DFT results

Within DFT-r2SCAN, HfZrNi₄B₄ (space group P4/mmm) (without spin polarization) is found to have a volume of 10.2 Å³/atom.
Within GW (G₀W₀@HSE06), Cd₂ZnSe₂S (space group Cmc2₁) is found to have a computed energy band gap of 2.48 eV.
Within r²SCAN+U, Fe₂ZrO₅ (space group Cmcm) is found to have a total magnetic moment per atom of 0.00 Bohr magnetons per atom.
Nd₄ZnS₃ (space group I4/mmm) was studied in DFT-r2SCAN, where its volume equals 24.7 Å³/atom.
Within the RPA on the spins' coupling (on r²SCAN+U's orbitals), γ-FeO(OH) (space group Cmc21) is found to have an E_AFM − EFM (RPA) of -94 meV per magnetic atom.
the Th₂Cu₂Sn (010) surface (space group Cmmm) was studied in r²SCAN+rVV10, where its E_surf equals 1.44 J/m^2.
Within HSE06+D3, Cs₂Ag₂ZrTe₄ (space group C222) is found to have a computed energy band gap of 1.84 eV.
Within DFT-r2SCAN, zirconium selenite (Zr(SeO₃)₂) (space group P2₁/c) is found to have a mass density of 3.25 g/cm^3 and a cohesion energy of 4.84 eV atom⁻¹. In experiments on Zr(SeO3)2 (phase not stated), the density is 4.3 g/cm³.